Computed values

When Mg14Si5O24 (space group No. 55) (under biaxial strain of +2% in the (001) plane, other dimensions fixed) is calculated with DFT-PBEsol (remark: without LO-TO splitting), the ω_max(Γ) is 982 1/cm.